Calculated properties

a-SiO2 with 4.1 OH/nm², etch step (*O)2SiF2 + H2O(g) → (*O)SiF2(OH) + *OH (H2O breaking the Si-O back bond; once the site has reacted with 1 HF), bonded neighbors of one Si in the initial state: F (1.57 Å), F (1.57 Å), O (1.61 Å), O (1.61 Å), lateral cell area 1.45 nm² by r2SCAN+rVV10 (remark: one patch of a glass that a learned potential made; one site of one small amorphous model; the surface is metastable, as it has a lower form) → equilibrium length of the newly formed Si-O bond in the optimized product structure 1.60 Å, equilibrium length of the newly formed O-H bond in the optimized product structure 0.96 Å